We ran LDA on Sb2S2Se (R-3m) (at 3 GPa) (remark: without LO-TO splitting) and found that its maximum zone-center phonon frequency (no LO-TO splitting) is 289 cm⁻¹. We ran HISS on NaZn2AlTe4 (No. 121) (remark: without LO-TO splitting) and found that its maximum zone-center phonon frequency (no LO-TO splitting) is 325 cm⁻¹. When η-Ti3N2 is calculated with PET-OMat-S (machine-learned potential) (remark: without LO-TO splitting), the maximum zone-center phonon frequency (no LO-TO splitting) is 538 cm⁻¹. We ran r2SCAN+D3(BJ) on Ga2Al2PAs3 (No. 8) (remark: without LO-TO splitting) and found that its maximum zone-center phonon frequency (no LO-TO splitting) is 418 cm⁻¹.